SrCa₃Al₃Si₅ (strontium calcium aluminum silicide) (P3m1, No. 156) was studied in anisotropic Eliashberg theory in r²SCAN, where its superconducting temperature by anisotropic Eliashberg theory in r2SCAN equals 8.1 K.